PBEsol ΔSCF on r2SCAN+rVV10 geometries predicts that a C atom (bonded to 3 H and C; one of 6 alike) of intact adsorbed Al(NEt2)3 on silanol-terminated SiO2 (α-cristobalite, (101) face) with 4.9 single ≡Si–OH sites per nm² (coverage 0.61 per nm²) (remark: not checked against measurements; at best metastable, as a reacted form is lower) has a core-level C 1s binding-energy shift (relative to C bonded to 3 H and C in gaseous Al(NEt2)3) of -0.24 eV.

PBEsol ΔSCF on r2SCAN+rVV10 geometries predicts that a C atom (in C6H18HfN3; bonded to 3 H and N; one of 6 alike) of the adsorbed product of the step Hf(NMe2)4 → Hf(NMe2)3* + NMe2* on clean monoclinic ZrO2(-111) slab (coverage 0.75 per nm²) (remark: not checked against measurements; the product may have lower forms) has a carbon 1s core-electron binding-energy shift relative to C bonded to 3 H and N in gaseous Hf(NMe2)4, averaged over 8 such atoms of -0.10 eV.

HSE06 ΔSCF on r2SCAN geometries gives C on Si's site next to P on Si's site in 4H-SiC (P63mc) (4H polytype, charge -1, on the Si site with 4 C at 1.88 to 1.89 Å, atom: C with 3 C at 1.60 to 1.61 Å, part of the defect) (remark: such values missed their lab check) a C 1s core-level binding energy shift relative to the average over C sites in the perfect crystal of 0.68 eV.

HSE06 ΔSCF on r2SCAN+rVV10 geometries gives a C atom (in a molecule with no bond to the surface; bonded to 2 H and 2 C; one of 2 alike) of intact adsorbed tricarbonyl(1,3-cyclohexadiene)ruthenium on hydroxylated α-Al2O3(0001) surface with 15.3 bridging OH groups per nm² (coverage 0.73 per nm²) (remark: not checked against measurements) a core-level C 1s binding-energy shift (relative to C bonded to 2 H and 2 C in gaseous Ru(chd)(CO)3) of -0.79 eV.

PBEsol ΔSCF on r2SCAN+rVV10 geometries predicts that a C atom (in CH3; bonded to 3 H, and to Ga of the surface) of reacted AlMe2Cl (split into CH3AlCl (on Ga and O) and CH3 (on Ga)) on pristine (010) facet of β-phase Ga2O3 (coverage 0.73 per nm²) (remark: not checked against measurements; the surface is metastable, as it has a lower form; other products may be lower) has a C 1s core-electron binding energy shift (ΔCEBE) relative to C attached to 3 H and Al in an isolated (CH3)2AlCl molecule of -0.79 eV.

PBEsol ΔSCF on r2SCAN+rVV10 geometries gives a C atom (bonded to H and 2 C; one of 5 alike) of intact adsorbed PhSH on bare TiN(100) (coverage 0.86 per nm²) (remark: not checked against measurements) a core-level C 1s binding-energy shift (relative to C bonded to H and 2 C in gaseous PhSH, a mean over 5 such atoms, after adding the adsorbate-free surface's work function) of -2.40 eV.

HSE06 ΔSCF on r2SCAN+rVV10 geometries gives a C atom (in C12H9Co2O6; bonded to O and Co, and to N of the surface; one of 2 alike) of reacted dicobalt hexacarbonyl tert-butylacetylene (split into C12H9Co2O6 (on N and Si) and H (on N)) on bare β-Si3N4(0001) (coverage 0.67 per nm²) (remark: not checked against measurements; the surface is metastable, as it has a lower form; other products may be lower; less sure, as electrons probably drifted into a level that the hole pulls down) a core-level C 1s binding-energy shift (relative to C bonded to O and Co in gaseous CCTBA, a mean over 6 such atoms) of -0.95 eV.

HSE06 ΔSCF on r2SCAN+rVV10 geometries gives a C atom (in C5HF6O2; bonded to O and 2 C; one of 2 alike) of reacted hexafluoroacetylacetone (enol) (split into C5HF6O2 (on Zn) and H (on O)) on hydroxylated wurtzite ZnO(10-10) with 3.0 terminal OH, 3.0 bridging OH and 3.0 H2O per nm² (coverage 0.75 per nm²) (remark: not checked against measurements; other products may be lower; less sure, as electrons probably drifted into a level that the hole pulls down) a core-level C 1s binding-energy shift (relative to C bonded to O and 2 C in gaseous Hhfac, a mean over 2 such atoms) of -2.08 eV.

HSE06 ΔSCF on r2SCAN+rVV10 geometries predicts that a C atom (in C4H11O3Si; bonded to 3 H and C; one of 2 alike) of the adsorbed product of the step O-Si(OEt)3* + H2O → O-Si(OH)(OEt)2* + EtOH (earlier: Si(OEt)4 binds at O-H and loses OEt as EtOH) on amorphous InGaZnO4 bearing 6.9 OH groups per square nanometer (coverage 0.86 per nm²) (remark: not checked against measurements; one small patch, and a learned potential made the glass; the surface is metastable, as it has a lower form; the product may have lower forms) has a shift in C 1s core-electron binding energy from that of C bonded to 3 H and C in gas-phase Si(OEt)4 of -1.24 eV.

RPBE ΔSCF on r2SCAN+rVV10 geometries predicts that a C atom (bonded to 3 H and C; one of 2 alike) of intact adsorbed acetone on bare cubic TaN(100), distorted (coverage 0.65 per nm²) (remark: not checked against measurements; the thin slab distorts; the surface is metastable, as it has a lower form; the slab is probably too thin, so it may be 0.4 eV off) has a core-level C 1s binding-energy shift (relative to C bonded to 3 H and C in gaseous acetone, after adding the adsorbate-free surface's work function) of -3.13 eV.

PBEsol ΔSCF on r2SCAN geometries predicts that Ir on C's site in C (Fd-3m) (charge +1, atom: C with 4 C at 1.51 to 1.56 Å and 1 Ir at 2.59 Å, 2.6 Å from the defect) (remark: such values missed their lab check; one k-point can split like atoms by about 0.3 eV) has a C 1s BE shift vs. pristine crystal of 0.83 eV.

HSE06 ΔSCF on r2SCAN+rVV10 geometries predicts that a C atom (in C2HCoO2; bonded to O and Co; one of 2 alike) of the adsorbed product of the step Si-H* + CoCp(CO)2 → Si-Co(CO)2* + CpH on (2×1)-reconstructed Si(100) surface with each dimer atom capped by one H (coverage 0.85 per nm²) (remark: not checked against measurements; the product may have lower forms; less sure, as electrons probably drifted into a level that the hole pulls down) has a core-level C 1s binding-energy shift (relative to C bonded to O and Co in gaseous CoCp(CO)2) of -1.90 eV.

r2SCAN ΔSCF on r2SCAN+rVV10 geometries predicts that a C atom (bonded to H, O and 2 C; one of 4 alike) of intact adsorbed Ti(OiPr)4 on bare C54-TiSi2(001) (coverage 0.64 per nm²) (remark: not checked against measurements; the thin slab distorts; the surface is metastable, as it has a lower form) has a core-level C 1s binding-energy shift (relative to C bonded to H, O and 2 C in gaseous Ti(OiPr)4, after adding the adsorbate-free surface's work function) of -1.56 eV, an initial-state part of the C 1s shift (relative to C bonded to H, O and 2 C in gaseous Ti(OiPr)4, after adding the adsorbate-free surface's work function) of 0.42 eV and a final-state (screening) part of the C 1s shift (relative to C bonded to H, O and 2 C in gaseous Ti(OiPr)4, after adding the adsorbate-free surface's work function) of -1.98 eV.

HSE06 ΔSCF on r2SCAN+rVV10 geometries gives a C atom (in CH3AlCl; bonded to 3 H and Al) of reacted AlMe2Cl (split into CH3AlCl (on Ge and Si) and CH3 (on Si)) on uncovered (100) face of Si0.5Ge0.5, reconstructed into asymmetric dimers with primitive (2×2) periodicity (coverage 0.82 per nm²) (remark: not checked against measurements; one random arrangement of the alloy; other products may be lower) a C 1s core-electron binding energy shift (ΔCEBE) relative to C attached to 3 H and Al in an isolated (CH3)2AlCl molecule of -1.06 eV.

PBEsol ΔSCF on r2SCAN+rVV10 geometries predicts that a C atom (bonded to H and 2 C, and to Mo of the surface; C-C 1.45 Å, C-surface Mo 2.20 Å; one of 3 alike) of intact adsorbed aniline on bare Mo(110) (coverage 0.89 per nm²) (remark: not checked against measurements) has a core-level C 1s binding-energy shift (relative to C bonded to H and 2 C in gaseous aniline, a mean over 3 such atoms, after adding the adsorbate-free surface's work function) of -0.77 eV.

PBEsol ΔSCF on r2SCAN+rVV10 geometries gives a C atom (bonded to H and 2 C, and to 2 W of the surface) of intact adsorbed benzaldehyde on uncovered (110) face of tungsten (coverage 0.88 per nm²) (remark: not checked against measurements) a core-level C 1s binding-energy shift (relative to C bonded to H and 2 C in gaseous benzaldehyde, 1.39 and 1.39 Å from its heavy neighbours, after adding the adsorbate-free surface's work function) of -1.17 eV.

PBEsol ΔSCF on r2SCAN+rVV10 geometries gives a C atom (bonded to H and 2 C, and to Ni of the surface; one of 4 alike) of intact adsorbed CpH on bare NiAl(110) (coverage 1.08 per nm²) (remark: not checked against measurements) a core-level C 1s binding-energy shift (relative to C bonded to H and 2 C in gaseous CpH, a mean over 4 such atoms, after adding the adsorbate-free surface's work function) of -1.12 eV.

r2SCAN ΔSCF on r2SCAN+rVV10 geometries gives a C atom (in C2H5; bonded to 3 H and C) of reacted AlEt3 (split into C4H10Al (on Ge) and C2H5 (on Ge)) on bare Ge(100), with buckled dimers (p(2×2)) (coverage 0.78 per nm²) (remark: not checked against measurements; other products may be lower) a C 1s chemical shift ΔEb against C with 3 H and one C as neighbours in a free triethylaluminium (TEAl) molecule of -1.09 eV, an initial-state C 1s CLS vs. C bonded to 3 H and C in gas-phase AlEt3 of 0.68 eV and a final-state (screening) contribution to the C 1s binding-energy shift relative to C bonded to 3 H and C in gaseous AlEt3 of -1.77 eV.

r2SCAN ΔSCF on r2SCAN+rVV10 geometries gives a C atom (bonded to O and Co; one of 2 alike) of intact adsorbed CoCp(CO)2 on uncovered (111) face of aluminum (coverage 0.91 per nm²) (remark: not checked against measurements; partly dissociated, with a bond stretched by over 18%) a C 1s binding energy shift vs. C bound to O and Co in gaseous CpCo(CO)2 (adsorbate-free surface's work function added) of -2.60 eV, an initial-state part of the C 1s shift (relative to C bonded to O and Co in gaseous CoCp(CO)2, after adding the adsorbate-free surface's work function) of 0.01 eV and a final-state (screening) part of the C 1s shift (relative to C bonded to O and Co in gaseous CoCp(CO)2, after adding the adsorbate-free surface's work function) of -2.61 eV.

PBEsol ΔSCF on r2SCAN+rVV10 geometries predicts that a C atom (bonded to 2 O and C, and to Co of the surface) of intact adsorbed CF3COOH on uncovered (0001) face of cobalt (coverage 1.19 per nm²) (remark: not checked against measurements) has a vacuum-referenced C 1s binding-energy shift (work function of the adsorbate-free surface added) vs. gas-phase CF3COOH (C bonded to 2 O and C) of -4.55 eV.

r2SCAN ΔSCF on r2SCAN+rVV10 geometries gives a C atom (in C9H24HfN3; bonded to 3 H and N; C-N 1.47 Å) of reacted Hf(NEtMe)4 (split into C9H24HfN3 (on Al and N) and C3H8N (on Al)) on pristine AlN(10-10) (coverage 0.59 per nm²) (remark: not checked against measurements; other products may be lower) a C 1s CLS referenced to C bonded to 3 H and N in free Hf(NMeEt)4, average of 4 like atoms of -0.54 eV, an initial-state C 1s binding energy shift vs. C bonded to 3 H and N in gas-phase Hf(NEtMe)4, mean of 4 such atoms of 0.46 eV and a ΔEFS(C 1s) vs. ⟨C(3 H, N)⟩ over 4 atoms in Hf(NEtMe)4(g) of -1.00 eV.

HSE06 ΔSCF on r2SCAN+rVV10 geometries gives a C atom (in C13H17HfO; bonded to 3 H and O) of reacted Hf(MeCp)2Me(OMe) (split into C13H17HfO (on O) and CH3 (on Cu)) on bare Cu2O(111) (coverage 0.81 per nm²) (remark: not checked against measurements; another termination may be more stable; the surface is metastable, as it has a lower form; includes a rearrangement of the slab; other products may be lower) a core-level C 1s binding-energy shift (relative to C bonded to 3 H and O in gaseous Hf(MeCp)2Me(OMe)) of -0.26 eV.

PBEsol ΔSCF on r2SCAN+rVV10 geometries gives a C atom (bonded to N and 2 C; C-N 1.37 Å, C-C 1.40 to 1.41 Å) of intact adsorbed benzotriazole on hydroxylated (001) face of anatase-phase TiO2 bearing 4.7 terminal OH groups per square nanometer (coverage 0.78 per nm²) (remark: not checked against measurements; the real surface's full reconstruction is left out) a core-level C 1s binding-energy shift (relative to C bonded to N and 2 C in gaseous benzotriazole, 1.38, 1.40 and 1.41 Å from its heavy neighbours) of 0.00 eV.

r2SCAN ΔSCF on HSE06 geometries gives a C atom (bonded to 1 C at 1.52 Å and 3 Si at 1.97 to 1.98 Å; 1.6 Å from the defect's centre; 3.2 Å into the 4H-SiC from the interface at the C face (000-1) of 4H-SiC) at a Si vacancy (charge +2; 3.8 Å into the 4H-SiC from the interface at the C face (000-1) of 4H-SiC) in a stack of 4H-SiC slab with SiO2-covered polar surfaces (remark: atoms' shifts narrowly missed their lab check; one small model of the interface; atoms move off their sites) a C 1s BE shift vs. the same atom without the defect of 1.83 eV.

r2SCAN ΔSCF on r2SCAN+rVV10 geometries gives a C atom (in C3H9Si; bonded to 3 H and Si; one of 3 alike) of reacted SiMe3(NHSiMe3) (split into C3H9Si (on O) and C3H10NSi (on Hf)) on clean monoclinic HfO2(-111) slab (coverage 0.76 per nm²) (remark: not checked against measurements; other products may be lower) a core-level C 1s binding-energy shift (relative to C bonded to 3 H and Si in gaseous SiMe3(NHSiMe3)) of -0.06 eV.

r2SCAN ΔSCF on r2SCAN+rVV10 geometries predicts that a C atom (bonded to H, 2 C and Co; one of 5 alike) of intact adsorbed CoCp(CO)2 on bare CoSi2(111), ending in a Si-Co-Si trilayer (coverage 0.91 per nm²) (remark: not checked against measurements; partly dissociated, with a bond stretched by over 18%) has a core-level C 1s binding-energy shift (relative to C bonded to H, 2 C and Co in gaseous CoCp(CO)2, after adding the adsorbate-free surface's work function) of -0.98 eV and an initial-state part of the C 1s shift (relative to C bonded to H, 2 C and Co in gaseous CoCp(CO)2, after adding the adsorbate-free surface's work function) of 1.20 eV.

r2SCAN ΔSCF on r2SCAN+rVV10 geometries predicts that a C atom (in CHO2; bonded to H and 2 O) of reacted HCOOH (split into CHO2 (on La) and H (on O)) on bare hexagonal La2O3(0001) (coverage 0.83 per nm²) (remark: not checked against measurements; other products may be lower; a little less sure, as it converged slowly) has a C 1s binding energy shift vs. gaseous HCOOH (reference C bonded to H and 2 O) of -2.69 eV and a ΔEFS(C 1s) relative to C bonded to H and 2 O in gaseous HCOOH of -1.99 eV.

PBEsol ΔSCF on r2SCAN+rVV10 geometries predicts that a C atom (bonded to H, 2 C and Hf; one of 5 alike) of intact adsorbed HfCp(NMe2)3 on Ru(0001) with a quarter monolayer of atomic oxygen adsorbed at hcp hollows in a (2×2) arrangement (coverage 0.99 per nm²) (remark: not checked against measurements) has a core-level C 1s binding-energy shift (relative to C bonded to H, 2 C and Hf in gaseous HfCp(NMe2)3, after adding the adsorbate-free surface's work function) of -0.07 eV.

PBEsol ΔSCF on r2SCAN+rVV10 geometries gives a C atom (in C5H7O2; bonded to 3 H and C; one of 2 alike) of reacted acetylacetone (enol) (split into C5H7O2 (on Y) and H (on O)) on hydroxylated bixbyite Y2O3(111) surface with 3.1 bridging OH groups per nm² (coverage 0.52 per nm²) (remark: not checked against measurements; other products may be lower) a core-level shift of C 1s with respect to the C bonded to 3 H and C in gaseous acetylacetone, averaged over 2 such atoms of -1.56 eV.

PBEsol ΔSCF on r2SCAN+rVV10 geometries gives a C atom (in C5H5; bonded to H and 2 C, and to 2 Ta of the surface; one of 4 alike) of the adsorbed product of the step RuCp2 → Ru(C5H5)* + C5H5* on bare Ta(110) (coverage 0.81 per nm²) (remark: not checked against measurements; the product may have lower forms) a C 1s core-level shift relative to C bonded to H, 2 C and Ru in gas-phase RuCp2 (adsorbate-free surface's work function added) of -1.08 eV.

RPBE ΔSCF on r2SCAN+rVV10 geometries predicts that a C atom (in CH3; bonded to 3 H, and to Pt of the surface; one of 3 alike) of the adsorbed product of the step AlMe2* → AlMe* + Me* (earlier: AlMe3 monomer dissociates at its bond to Me) on bare Pt(111) (coverage 0.94 per nm²) (remark: not checked against measurements; one Me had left the Al atom beforehand, which the equation doesn't show; the program warned about the relaxation's electronic state; the product may have lower forms) has a C 1s CLS (reference: C bonded to 3 H and Al in TMAl gas, WF of the adsorbate-free surface added) of -0.94 eV.